Computed values

[HSE06] MgCdRh8Zn4Si2 (I4/mmm, no. 139): computed band gap Eg = 0.00 eV
[LDA] Mg2Pt2ZnIn (P-4m2, no. 115): electronic DOS in a window of about ±0.2 eV centered on the Fermi energy = 0.406 states/eV per atom